Crystal  Case  Theory  Remark  Result
α-cristobalite SiO2(101) with 4.9 single silanols per nm²  reaction O-Sn(NMe2)(OH)2* + H2O → O-Sn(OH)3* + HNMe2 (co-reactant's ligand exchange; following O-H* + Sn(NMe2)4 → O-Sn(NMe2)3* + HNMe2 and then O-Sn(NMe2)3* + H2O → O-Sn(NMe2)2(OH)* + HNMe2 and then O-Sn(NMe2)2(OH)* + H2O → O-Sn(NMe2)(OH)2* + HNMe2; the grafted Sn is bonded to one O of the surface), 1.63 nm² cell  HSE06-D3(BJ)//r²SCAN+rVV10  -  vacuum-aligned lowest empty level of the slab after reaction and purge of any gaseous product -2.63 eV
clean m-HfO2(001)  surface Hf atom (bonded to 6 O; 0.7 Å below the adsorbate-free surface's top heavy atom) beside intact adsorbed Mo(CO)6, θ = 0.95 nm⁻²  PBEsol ΔSCF on r²SCAN+rVV10 geometries  its lab check passed, but had no case like this; the surface is metastable, as it has a lower form; its calibration, in a metal, may not carry over; a bond of the surface opens; less sure for a transition metal in a compound  EB(Hf 4f7/2) (adsorbate-free surface E_vac = 0, calibrated to one experimental line) 21.32 eV